First-principles data

With optB88-vdW, we obtain for Ti₂W (110) (space group #139) (film thickness 6.8 Å) a density of states within about 0.2 eV of the Fermi energy of 1.691 states/eV per atom. With HISS, we obtain for Sr₂CaZn₉ (100) (space group #12) (film thickness 13.5 Å) a density of states within about 0.2 eV of the Fermi energy of 0.400 states/eV per atom. With LDA, we obtain for Zr₂CuSi₄ (001) (space group #63) (film thickness 5.5 Å) a density of states within about 0.2 eV of the Fermi energy of 0.549 states/eV per atom. With LDA, we obtain for ScZr₈ (space group #191) a density of states within about 0.2 eV of the Fermi energy of 0.759 states/eV per atom. Calculations on a (100) thin film of V₅Mo₂ (roughly 9 Å in thickness, a {332} face of the cubic parent, outermost vanadium substituted with niobium) with HSE06 yield a density of states within about 0.2 eV of the Fermi energy of 0.603 states/eV per atom. With HSE06, we obtain for CuPS (010) (space group #62) (film thickness 8.8 Å) a density of states within about 0.2 eV of the Fermi energy of 0.209 states/eV per atom. With r2SCAN, we obtain for ZrCo₂P₂ (112̄0) (space group #164) (film thickness 7.3 Å) a density of states within about 0.2 eV of the Fermi energy of 0.855 states/eV per atom. Calculations on Co₃CuAl₄ (space group #10) with AM05 yield a density of states within about 0.2 eV of the Fermi energy of 0.558 states/eV per atom. With r2SCAN, we obtain for LaCuAuGe₂ (100) (space group #119) (film thickness 4.3 Å) a density of states within about 0.2 eV of the Fermi energy of 0.335 states/eV per atom. Calculations on Ti5Sb (space group Cmmm) with OFR2 yield a density of states within about 0.2 eV of the Fermi energy of 1.143 states/eV per atom. With PBEsol, we obtain for CaCo₂Sn₂ (101) (space group #139) (film thickness 3.9 Å) a density of states within about 0.2 eV of the Fermi energy of 0.941 states/eV per atom, a spin polarization near the Fermi level of -39.26 % and a largest atomic spin magnetic moment of 0.662 μ_B. With HSE06+D3(BJ), we obtain for VPdTe₄ (space group #8) a density of states within about 0.2 eV of the Fermi energy of 0.314 states/eV per atom, a spin polarization near the Fermi level of -2.00 % and a largest atomic spin magnetic moment of 1.646 μ_B. Calculations on ScZrN₂ (112̄0) (space group #166) (film thickness 11.2 Å) with BEEF-vdW (remark: doubtful) yield a density of states within about 0.2 eV of the Fermi energy of 0.340 states/eV per atom. With HSE06, we obtain for RuRh₄Al₅ (101) (space group #123) (film thickness 11.7 Å) a density of states within about 0.2 eV of the Fermi energy of 0.225 states/eV per atom. With r2SCAN, we obtain for the (100) surface of SrPd4Bi2 (space group P42/mnm) (12.3 Å film) (remark: doubtful) a density of states within about 0.2 eV of the Fermi energy of 0.558 states/eV per atom. With BLYP, we obtain for the (11-20) surface of CrMo2CN2 (space group P-6m2) (5.6 Å film) a density of states within about 0.2 eV of the Fermi energy of 0.566 states/eV per atom. Calculations on AgCuAu₂Sn₂ (110) (space group #67) (film thickness 8.0 Å) with r2SCAN yield a density of states within about 0.2 eV of the Fermi energy of 0.381 states/eV per atom. With GAM, we obtain for La2PtAs2 (space group P63/mmc) a density of states within about 0.2 eV of the Fermi energy of 0.282 states/eV per atom. Calculations on Zr₄Sn₂CN (112̄0) (space group #164) (film thickness 8.3 Å) with LDA yield a density of states within about 0.2 eV of the Fermi energy of 0.525 states/eV per atom. Calculations on Nb₃PdS₆ (112̄0) (space group #148) (film thickness 8.7 Å) with r2SCAN+D3(BJ) yield a density of states within about 0.2 eV of the Fermi energy of 0.365 states/eV per atom. With HSE06, we obtain for the (110) surface of HfTi2C2N (space group I4mm) (8.8 Å film) a density of states within about 0.2 eV of the Fermi energy of 0.179 states/eV per atom. Calculations on PdAg₄Zn₅ (101) (space group #123) (film thickness 12.1 Å) with r2SCAN+SOC yield a density of states within about 0.2 eV of the Fermi energy of 0.283 states/eV per atom. Calculations on Nb₂WMo₈ (001) (space group #12) (film thickness 13.6 Å) with HSE06 yield a density of states within about 0.2 eV of the Fermi energy of 0.586 states/eV per atom. With HSE06, we obtain for Ti₅Rh₄Pt (110) (space group #123) (film thickness 8.2 Å) a density of states within about 0.2 eV of the Fermi energy of 0.680 states/eV per atom. Calculations on Sc₂Ti₂Sn₂N (001) (space group #139) (film thickness 14.7 Å) with LDA yield a density of states within about 0.2 eV of the Fermi energy of 0.758 states/eV per atom. With r2SCAN, we obtain for CoCu₂Al (112̄0) (space group #160) (film thickness 7.8 Å) a density of states within about 0.2 eV of the Fermi energy of 0.463 states/eV per atom, a spin polarization near the Fermi level of -22.91 % and a largest atomic spin magnetic moment of 1.836 μ_B. With HSE06, we obtain for Ba₂PdAu₆Si (112̄0) (space group #166) (film thickness 9.9 Å) a density of states within about 0.2 eV of the Fermi energy of 0.238 states/eV per atom. Calculations on YbCuSb₂ (space group #129) with r2SCAN+D4 yield a density of states within about 0.2 eV of the Fermi energy of 0.307 states/eV per atom. With r2SCAN, we obtain for Mg₂Pd₃Sb (101̄0) (space group #164) (film thickness 3.9 Å) a density of states within about 0.2 eV of the Fermi energy of 0.525 states/eV per atom. Calculations on Ca₃MgIn₄ (110) (space group #123) (film thickness 7.9 Å) with HSEsol (remark: doubtful: the cell's symmetry or starting geometry may have kept it from a lower structure) yield a density of states within about 0.2 eV of the Fermi energy of 0.496 states/eV per atom. Calculations on the (10-10) surface of MgYRh (space group P-62m) (12.5 Å film) with HSE06 yield a density of states within about 0.2 eV of the Fermi energy of 0.344 states/eV per atom. With PBEsol, we obtain for VPt2Pd6 (space group Fmmm) a density of states within about 0.2 eV of the Fermi energy of 1.070 states/eV per atom, a shear modulus (VRH average) of 80.19 GPa, an E_VRH of 215.3 GPa, a Voigt-Reuss-Hill Poisson ratio ν_VRH of 0.343, a longitudinal acoustic velocity (polycrystalline average) of 4.918 km s⁻¹ and a transverse sound velocity vt of the polycrystalline aggregate of 2.407 km s⁻¹.